1. alpha-quartz silica (#154), H–Mg complex (H_i–Mg_Si), total magnetic moment 0 μB for q = +1 and 1 μB for q = 0, metastable configuration at q = +1: HISS + one-dimensional multiphonon theory with HSE06 coupling (remark: it has rearranged away from the named sites; a lower electronic state was found; one vibration describes it poorly; from an extrapolated curve; other routes probably dominate; such values missed their lab check badly, and real capture can be far faster) direct multiphonon electron capture cross-section at 300 K, charge state +1 1.4e-15 cm²
2. layered hexagonal (held flat) Al0.75Sc0.25N with Be on 4.17% of the cation sites and O on 4.17% of the anion sites, stress-free, one quasi-random Al34Sc12Be2N46O2 cell: HSE06 on r²SCAN+rVV10 geometries (remark: not checked against measurements) VBM position with the wurtzite VBM as zero, anion-aligned 1.27 eV, shift of the conduction band minimum from its wurtzite-phase value, referenced to the anions -0.37 eV
3. monolayer of GeSe isostructural with SnS, zigzag strain: -2%, armchair axis: fixed, ions relaxed, initial structure: polar: DFT-LDA (remark: not checked against measurements) absolute VBM position (referenced to the vacuum above) -4.172 eV, CB edge position vs. top vacuum level -3.660 eV
4. non-crystalline InGaZnO4, In atom (neighbours O at 2.09, 2.10, 2.14, 2.15 and 2.20 Å; nearest metal In at 3.23 Å; 2.67 Å from the defect) at interstitial H (charge 0; as H on metal; nearest metals Zn at 1.9 Å, In at 2.7 Å, Ga at 2.9 Å, Ga at 3.2 Å and In at 3.2 Å): r2SCAN meta-GGA (remark: a learned potential made the glass; the structure isn't a minimum in HSE06; this method's Ga and In couplings were 30 to 70% too small in two measured radicals; the isotropic part lacks core polarization; this form is never the stable one in HSE06) ¹¹⁵In isotropic hyperfine coupling constant -70.8 MHz, principal value of A(¹¹⁵In) with the smallest magnitude -66.8 MHz, principal ¹¹⁵In hyperfine coupling constant of intermediate magnitude -72.5 MHz, ¹¹⁵In HFCC (largest-magnitude principal component) -73.1 MHz
5. the gas-phase dissociation SiMe2(OH)⁻ → SiMe(OH)⁻ + CH3: ωB97M-V//ωB97X-D3(BJ) (remark: not checked against measurements) ΔE_diss(0 K) 3.17 eV
6. reaction Ru(tmm)(CO)3* → Ru(tmm)(CO)2* + CO* on Ru(10-11), tmm: trimethylenemethane: harmonic transition-state theory on r²SCAN+rVV10//rev-vdW-DF2 (remark: the same calculation in rev-vdW-DF2 missed its lab check on barriers; the saddle is mainly another motion than the bond's breaking) log₁₀ of the forward rate constant kf (s⁻¹) at 200 °C 10.6, log₁₀ of the forward rate constant kf (s⁻¹) at 300 °C 11.0, log₁₀ of the forward rate constant kf (s⁻¹) at 400 °C 11.3, base-10 logarithm of the per-site reverse rate constant in s⁻¹ at 300 °C and unit coverages 2.6, base-10 logarithm of the reactive sticking coefficient at 300 °C 0.0
7. the reaction Al(Me-amd)(CH3)2* → Al(CH3)2* + Me-amd* on Al-terminated θ-CuAl2(001), Me-amd: N,N'-dimethylacetamidinate: RPBE//rev-vdW-DF2 (remark: this method puts whole depositions too far uphill) energy change of the surface reaction, each species adsorbed on its own -0.18 eV
8. amorphous In-Ga-Zn oxide (In:Ga:Zn = 1:3:2), O atom (neighbours Ga at 1.87 Å (which has 4 O), Zn at 1.90 Å (4 O), Zn at 1.96 Å (4 O), Zn at 1.98 Å (4 O)), defect-free, quenched sample 1: r²SCAN ΔSCF (remark: not checked against measurements; a learned potential made the glass) XPS chemical shift ΔEb of the O 1s level relative to its mean in the defect-free film 0.05 eV
9. PtAl2 (Fm-3m), N trapped at a vacancy of Pt, N next to 4 Al, including the vacancy's formation, N taken from NH3 with release of H2, removed Pt referred to the pure element: RPBE on rescaled r²SCAN geometries (remark: not checked against measurements) dissolution energy neglecting zero-point vibrations 3.50 eV, dissolution energy with r2SCAN zero-point correction 3.08 eV
10. clean (110) surface of InP, reaction Be (adatom) + In (top layer) → Be (top layer) + In (adatom) (an adatom's exchange into the top layer), cell cross-section 1.47 nm² parallel to the surface: HSE06-D3(BJ)//r²SCAN+rVV10 (remark: not checked against measurements) net energy change on reaction, ΔE -1.32 eV
11. C (Fd-3m), F on C's site, charge -2, spin 1/2, about Cs symmetry, nucleus: C with 3 C at 1.45 to 1.46 Å, 2.95 Å from the atom with the most spin, mean of 2 alike: PBEsol on HSE06 geometries carbon-13 contact hyperfine coupling 27.5 MHz, dipolar part of the ¹³C hyperfine interaction, (A∥ − A_iso)/2 15.3 MHz, Voronoi atomic spin population ρ 0.129 electrons
12. amorphous GaZnO_x (Ga/Zn = 1/5), Zn atom (bonded to 4 O; 3.81 Å from the defect) at an O vacancy holding one H (charge +1; as H on metal; the missing O was bonded to 4 Zn; nearest metals Zn at 1.8 Å, Zn at 1.9 Å, Zn at 1.9 Å, Zn at 2.7 Å and Ga at 3.8 Å): r2SCAN meta-GGA (remark: not checked against measurements; a learned potential made the glass; without the cell's charged background, about 0.2 eV higher per unit of positive charge; with the core hole its sign may differ) initial-state Zn 1s core-level binding energy shift relative to the Zn average in the defect-free film 0.31 eV, ΔEB(Zn 1s, initial state) with respect to the same site in the defect-free cell 0.03 eV
13. aqueous [Co(C4H4O4)(H2O)5], octahedral, quartet, ligand bound by 1 carboxyl O; ligand, in any protonation state: succinate: B3LYP-D4/C-PCM with no outer waters cobalt–carboxyl oxygen bond length 2.056 angstrom, shortest Co–O(water) distance 2.123 angstrom, max. cobalt–water bond length r(Co–Ow) 2.150 angstrom
14. adsorbed CH3I on bare Cu(111), molecularly adsorbed at 1.14 per nm²: RPBE (remark: the same calculation in r2SCAN+rVV10 missed its lab check) ΔE_ads (negative means binding) -0.03 eV
15. HfO2/SiO2/Si(001), O vacancy (charge 0; 0.9 Å into the amorphous SiO2 from the Si/SiO2 interface at the channel's lower face; nearest its centre are Si at 1.3 Å, Si at 1.4 Å and O at 2.3 Å) in a stack: PBEsol on HSE06 geometries (remark: atoms' shifts narrowly missed their lab check; one small model of the interface) initial-state Si 2p XPS shift produced by the defect at a single atomic site 3.2 Å from its center 0.15 eV, initial-state Si 2p XPS shift produced by the defect at a single atomic site 3.3 Å from its center 0.21 eV, initial-state O 1s XPS shift produced by the defect at a single atomic site 3.3 Å from its center 0.05 eV, initial-state Si 2p XPS shift produced by the defect at a single atomic site 3.9 Å from its center 0.03 eV, defect-induced initial-state Si 2p binding-energy shift averaged over 2 atoms 4.0 Å from the defect center (lower-valued of 2 site types at that distance) -0.04 eV, initial-state Si 2p core-electron binding energy shift (ΔCEBE) induced by the defect on one atom lying 4.0 Å from its centre, the higher in value of 2 classes at that radius 0.04 eV
16. elementary step SiH2* → SiH* + H* on the Ru/Si-terminated (110) surface of RuSi in the CsCl structure type: optB88-vdW//rev-vdW-DF2 (remark: not checked against measurements) energy change of the surface reaction, each species adsorbed on its own 0.20 eV
17. gas-phase reaction SnMe3(OSiMe3) → SnMe3 + OSiMe3: r²SCAN-D4//PBE0-D3(BJ) (remark: not checked against measurements) bond dissociation enthalpy (BDE) at 298 K 398.4 kJ mol⁻¹
18. Ru7Lu4Ge6 (#229), DFT-r2SCAN optimised crystal structure: PBEsol + Boltzmann transport with a constant mean free path (remark: the same calculation in r2SCAN missed its lab check; the mean Hall coefficient's sign depends on the scattering that is assumed) ordinary low-field Hall coefficient RH at 295 K (negative for electrons) 1.30 ×10⁻¹⁰ m³/C
19. monolayer MoS2, after adsorbing 1.4 F per nm², reaction 1/2 F2(g) → F(surface), 1.40 nm² cell: rev-vdW-DF2//r²SCAN+rVV10 (remark: not checked against measurements) mean energy change of the reaction on going from zero to this coverage -0.88 eV
20. an isolated pair of neutral Y and Ta atoms, lowest electronic state found, spin-unrestricted: scalar-relativistic PBE0 (remark: unlike r2SCAN's) net number of unpaired spins at a separation of 1.4 Å 2, net number of unpaired spins at a separation of 1.5 Å 2, net number of unpaired spins at a separation of 1.6 Å 2, net number of unpaired spins at a separation of 1.8 Å 2
21. MoSi2 (I4/mmm), Mo vacancy: RPBE + dilute-defect thermodynamics (remark: not checked against measurements) effective energy of formation of the defect at low temperature, stoichiometric crystal 2.17 eV
22. amorphous Ga-Zn oxide (Ga:Zn = 5:1), H that isn't a hydroxyl's at an O vacancy holding one H (charge 0; with one electron trapped on metals): LAK on r²SCAN geometries (remark: not checked against measurements; a learned potential made the glass; such forms are almost never the stable ones; some sites may ionize in a larger cell; some sites aren't minima in HSE06) isotropic ¹H hyperfine coupling (mean over the 3 sites where it's bonded to 1 Ga and 1 Zn) 99 MHz
23. otherwise H-saturated Si(110), reaction CH3* + H* → CH4(g) (recombinative desorption) at two bonded surface atoms (Si-CH3 and Ge-H), cell cross-section 1.25 nm² parallel to the surface: transition-state theory on r²SCAN+rVV10 (remark: this method missed its lab check on barriers; a higher saddle may lie on the way) log10 k (k in s⁻¹) at 400 °C -6.0, log10 k (k in s⁻¹) at 600 °C -1.5, log10 k (k in s⁻¹) at 800 °C 1.3, log10 k (k in s⁻¹) at 1000 °C 3.2
24. chlorine interstitial defect in amorphous In-Ga-Zn oxide of metal composition In:Ga:Zn = 5:1:3, at a site where it rests at charge -1 as a chloride ion, with Cl bonded to Zn at 2.25 Å, In at 2.64 Å, Zn at 2.66 Å, Fermi level at the conduction band minimum, against ½Cl2: DD-PBE0 (remark: a learned potential made the glass; not checked against measurements; one site in one model) E^f (q = -1) -0.12 eV